Simulation summary

the (100) BeHg2Te3 surface (Cmc21, no. 36) (t_film = 6.5 Å) was studied in HISS (remark: doubtful: it includes the strain energy of another functional's geometry), where its surface energy equals 0.2 J/m2.
Within PBEsol, the (11-20) CdS surface (R3m, no. 160) (t_film = 10.3 Å) is found to have a surface energy of 0.4 J/m2.
The (10-10) surface of Ca2Pd6As3 (P-62m) (18.9 Å film) was studied in SevenNet-0 (machine-learned potential), where its surface energy equals 0.7 J/m2.
the (110) Mo5Ag surface (C2/m, no. 12) (t_film = 7.7 Å) was studied in PBEsol, where its surface energy equals 2.8 J/m2.
Within MACE-MPA-0 (machine-learned potential), the (100) Ca2Ag surface (I4/mmm, no. 139) (t_film = 7.3 Å) is found to have a surface energy of 0.6 J/m2.
the (010) Ag2InSe2S surface (Cc, no. 9) (t_film = 12.5 Å) was studied in LDA (remark: doubtful: it includes the strain energy of another functional's geometry), where its surface energy equals 0.6 J/m2.
Within PBEsol, the (100) surface of Cd3Zn2Te5 (I-4m2) (8.9 Å film) is found to have a surface energy of 0.3 J/m2.
Within PET-OMAD-S (machine-learned potential), the (001) La3In2Ga2 surface (C2/m, no. 12) (t_film = 7.8 Å) is found to have a surface energy of 0.7 J/m2.